Task: estimate the transition-state theory on HSE06-D3(BJ)//r2SCAN+rVV10 with a ωB97M-V cluster correction result for the etch step Cl2(g) → Cl (held as an anion, near the surface but with no covalent bond to it) + Cl (on the site's own Si and its neighbour Ge), with the surface's Si-Ge (the named bond) parted (the first reaction of Cl2 near the Si-Ge dimer bond of (*Ge)2(*GeCl)SiCl; Ge in place of three of the site's Si neighbours) on Si(100)-(2×1), with one Cl on each dimer atom (1.18 nm² cell) (remark: r2SCAN+rVV10 missed its lab check on barriers; another bond may react more easily).
Answer: common logarithm of the reaction frequency per free site in s⁻¹ at 25 °C, gas supplied at 1 Torr -11.6, common logarithm of the reaction frequency per free site in s⁻¹ at 250 °C, gas supplied at 1 Torr -5.5, common logarithm of the reaction frequency per free site in s⁻¹ at 600 °C, gas supplied at 1 Torr -2.2, log10 of the kinetic constant in s⁻¹ for the adsorbed molecule passing over the barrier at 25 °C -4.4 and log10 of the kinetic constant in s⁻¹ for the adsorbed molecule passing over the barrier at 250 °C 2.6

Q: What does r2SCAN+rVV10 give for hydroxylated MgO(111) (13.1 bridging OH/nm²) after OH → Cl exchange at 13.1 sites per nm² (surface unit cell of 0.92 nm²) (remark: a rebuilt layer, which a real surface needn't reach)?
A: The shift of the vacuum level from the unmodified surface, relative to the potential deep in the slab is 3.83 eV.